Computed values

[AM05] orthorhombic V-Cr-Al compound V₆Cr₅Al in Immm, Fe-for-vanadium substitution (Fe_V) (next to 2 Al, 6 Cr and 6 V), Fe doping level: 16.7%: average DOS within approximately ±0.4 eV of the Fermi level = 0.874 states/eV per atom